Simulation summary

- 3C-carborundum in F$\bar{4}$3m, P interstitial (P$_{i}$), [defect] = 1×10²⁰ cm⁻³, q = +5, ignoring scattering from mobile carriers: PBEsol (partly with r²SCAN force constants) + T-matrix and Boltzmann transport (remark: the same calculation in r2SCAN missed its lab check on dopants that give free carriers; the defect's scattering is probably a little low; may not be converged in the phonon mesh) LTC at 300 K with the defect modelled as massless and altering only the interatomic force constants 159 W/m-K